Simulation summary

formula; symmetry; functional; remark; mean high-frequency relative permittivity; polarization-averaged long-wavelength refractive index; expt.
triclinic AuInTe₂; #1; r2SCAN+D4; doubtful; 9.886; 3.144; AuInTe2 (chalcopyrite, I-42d): refractive index 3.3 (film, at 650 nm)